Computed values

Sc2Hf3Co2 (space group No. 12); DFT (r2SCAN); Co-site μ_spin magnitude (incl. SOC) 0.96 Bohr magnetons
Ac2PuO6 (space group No. 58); DFT (r2SCAN); Pu-site μ_spin magnitude (incl. SOC) 1.79 Bohr magnetons; total spin magnetic moment with spin-orbit coupling 1.87 μB per formula unit